Computed values

tetragonal V3Cu2 intermetallic (I4/mmm), (001) slab, 13.7 Å slab
functional: DFT (r2SCAN)
density of states within about 0.2 eV of the Fermi level: 0.878 states/eV per atom

tetragonal ordered Zr2.5Ti0.5Zn2 (P4/mmm), (110) slab, 6.9 Å slab
functional: DFT-PBEsol
density of states within about 0.2 eV of the Fermi level: 1.202 states/eV per atom